Calculated properties

We ran DFT-r2SCAN on a neutral C interstitial in Fe5Al2 (R-3m) (28-atom cell) and found that its maximum change in position of a host atom is 0.404 Å.
We ran DFT-HSE06 on the neutral point defect Vac_Cu (site 3 of 4) in ScCu8Sn3 (P3m1) (relative to the pure elements, supercell of 36 atoms) (remark: doubtful: it includes the strain energy of another functional's geometry) and found that its formation enthalpy is 0.68 eV.
We ran DFT-r2SCAN on the neutral point defect Zn_In (site 1 of 2) in ZnIn2SnO6 (R3) (relative to the pure elements, supercell of 40 atoms) and found that its formation enthalpy is 2.72 eV.
We ran GW (G0W0 from r2SCAN) on the point defect Co_Rh in NaRhSe2 (R-3m) (1 of 7 replaced) and found that its calculated largest Eg near the Fermi energy is 1.490 eV and its calculated energy gap between occupied and unoccupied states is 1.490 eV.
We ran DFT-r2SCAN on a (110)-oriented VNi surface (P4/mmm) (10.6 Å thin film) and found that its electron work function is 4.35 eV.
When a (100)-oriented Sr2CuO2ClI surface (I4mm) (4.0 Å thin film) is calculated with PBEsol+DMFT, the calculated Eg is 2.80 eV.
We ran HISS on a (11-20)-oriented IrCo2 surface (P-6m2) (6.5 Å thin film) (remark: not the ground state) and found that its calculated Eg is 0.00 eV.
When Nb substituting for Rh in RhSn2 (I4/mcm) (1 in 8) is calculated with DFT-HSE06, the density of states within about 0.4 eV of the Fermi energy is 0.304 states/eV per atom.
We ran DFT-PBEsol on a (11-20)-oriented Mg4Pt2GaGe surface (P-6m2) (10.9 Å thin film) and found that its calculated Eg is 0.00 eV.
When Co3Cu5 (R-3m) is calculated with MACE-MPA-0 (machine-learned potential), the G_VRH is 64.87 GPa, the E_VRH is 170.7 GPa, the elastic tensor component C11 is 285.8 GPa, the elastic tensor component C12 is 125.9 GPa, the elastic tensor component C13 is 76.96 GPa and the elastic tensor component C33 is 266.7 GPa.
When ScZn2 (P6/mmm) is calculated with vdW-DF2, the density of states within about 0.4 eV of the Fermi energy is 0.728 states/eV per atom.
We ran PET-OMat-S (machine-learned potential) on the point defect P_S (site 1 of 4) in TaSn3S8 (P2/m) (1 of 16 replaced) (remark: doubtful: it includes the strain energy of another functional's geometry) and found that its substitution energy is 1.74 eV.